Simulation summary

compound & symmetry & system & theory & remark & result \\
\hline
(10$\bar{1}$1) rhombohedral vanadium sesquioxide surface & - & 7.9 Å film & TM & doubtful: it includes the strain energy of another functional's geometry & surface energy per unit area 1.9 J/m^2 \\
ordered In$_{0.6}$Ga$_{0.4}$As$_{0.8}$Sb$_{0.2}$ & Cm & neutral Ga antisite on the In site (Ga$_{\mathrm{In}}$) (site 2 of 3), 30-atom cell & HSEsol & - & calculated width of the largest electronic gap close to E$_F$ 0.350 eV; calculated highest occupied to lowest unoccupied eigenvalue gap 0.350 eV \\
WCoGe & Pnma & - & HSE06 & - & enthalpy of formation 0.2 eV atom⁻¹ \\
Rh7Co2 & P-31m & neutral Co vacancy, 27-atom cell & PBEsol+DMFT & not the ground state & largest lasting magnetic moment of any d shell in the paramagnetic regime 1.113 μB; max. instantaneous d moment 1.784 μB \\
RuCo$_3$ & P$\bar{6}$m2 & - & r²SCAN & - & net spin moment 1.3 μB/atom \\
TaCo$_2$Ni & R$\bar{3}$m & - & PBEsol & - & calculated bandgap energy 0.0 eV \\
Sn$_4$Se$_4$S & Cm & - & PBEsol+D3(BJ) & - & density of states N(E) averaged over approximately E$_F$ ± 0.4 eV 0.452 states/eV per atom \\
Ti$_3$SiC & Pnma & - & r²SCAN & - & unit-cell edge length a 7.218 Å; b lattice parameter 3.150 Å; lattice parameter c 11.82 Å; crystal density 4.541 g/cm^3; mean nearest-neighbour distance 2.200 Å; shortest interatomic distance d$_{min}$ 2.078 Å \\
InMnF$_3$ & P$\bar{1}$ & Bi at the Mn position (Bi$_{\mathrm{Mn}}$), 1 in 6 & PBEsol+DMFT & not the ground state & largest lasting magnetic moment of any d shell in the paramagnetic regime 4.916 μB; max. instantaneous d moment 4.925 μB \\
InGa7As3Sb5 & Pm & neutral Sb vacancy (site 2 of 5), 32-atom cell, from the pure elements & PBEsol & - & formation energy 1.8 eV \\
TaWCr$_2$ & Fm$\bar{3}$m & - & rev-vdW-DF2 & - & density of states N(E) averaged over approximately E$_F$ ± 0.2 eV 0.623 states/eV per atom; average electron speed at the Fermi level 4.912 10⁵ m/s \\
barium molybdate & I4$_1$/amd & P at the O position (P$_{\mathrm{O}}$), 1 in 32 & PBEsol & - & total spin magnetic moment of the cell 1 μB; maximum local spin moment 0.388 μB \\